Compound & Space group & System & Theory & Remark & Result \\
\hline
Al2Cu3Ni3 & P-4m2 & V_Cu^0 (next to 4 Al, 2 Cu and 6 Ni), 32-atom cell & PBEsol & - & mean outward shift of the defect site's first shell of neighbours -0.027 Å; largest shift of a host atom 0.051 Å \\
Pd2ZnMn & Pmmm & - & PBE & - & density of states within about 0.2 eV of the Fermi level 0.308 states/eV per atom; mean Fermi velocity 6.288 10⁵ m/s; spin polarisation near the Fermi level -14.66 %; largest spin moment on one atom 3.801 μB \\
Mg3CdZn2O6 & P3m1 & Fe substituting for Zn (site 2 of 2), 1 in 6 & r²SCAN & doubtful & substitution energy 1.06 eV \\
Co2C & Pnnm & (100) facet, 10.8 Å film & LDA & - & net moment 0.18 μB per atom \\